{"formula": "gas-phase dissociative ionization e⁻ + Mg(OH)(OMe) → Mg(OMe) + OH⁺ + 2 e⁻", "xc": "ωB97M-V//ωB97X-D3(BJ)", "remark": "not checked against measurements", "0 K thermochemical threshold energy [eV]": 17.66}